Calculated properties

compound & symmetry & case & theory & result \\
\hline
BaIn$_{2}$Ge$_{6}$As$_{2}$ & #164 & start: HSE06 & G0W0@HSE06 with spin-orbit coupling & energy margin of the topological classification (G0W0) 0.01 eV; E$_{inv}$ (G0W0, negative for inverted bands) -0.01 eV \\
TlSbTe2 & R-3m & start: HSE06 & G0W0@HSE06 with spin-orbit coupling & energy margin of the topological classification (G0W0) 0.27 eV \\